[r2SCAN+rVV10] Pt (111)/LiTl (111) interface: interface separation energy = 3.17 J/m2, smallest cross-interface atomic separation = 2.49 Å, Φ(Pt) − Φ(LiTl) = 2.62 eV
[r2SCAN+rVV10] P63mc MoN(10-10) on I41/amd Mg2NF(001) (remark: this method failed a lab check: work of separation): interface separation energy = 1.71 J/m2
[r2SCAN+rVV10] Rb₂CaH₄ (001)/Si (100) interface: interface separation energy = 0.681 J/m2, smallest cross-interface atomic separation = 1.54 Å, interface dipole Δ = -2.48 eV
[r2SCAN+rVV10] P63/mmc Hf(0001) on P63/mmc Sc2O2S(0001) (remark: this method failed a lab check: work of separation): interface separation energy = 1.79 J/m2
[r2SCAN+rVV10] Fdd2 PtF4(100) on P63/mmc WSe2(0001), fit 2: interface separation energy = 0.602 J/m2, smallest cross-interface atomic separation = 2.77 Å, interface dipole Δ = 4.27 eV
[r2SCAN+rVV10] Cr₂AlC (0001)/Cu (110) interface, fit 3: interface separation energy = 3.97 J/m2, smallest cross-interface atomic separation = 2.40 Å, Φ(Cr₂AlC) − Φ(Cu) = 0.122 eV
[r2SCAN+rVV10] K (100)/ZnO (10-10) interface (remark: this method failed a lab check: work of separation): interface separation energy = 0.845 J/m2
[r2SCAN+rVV10] PtTe₂ (0001)/Au (111) interface: interface separation energy = 1.07 J/m2, smallest cross-interface atomic separation = 2.74 Å, Φ(PtTe₂) − Φ(Au) = -0.772 eV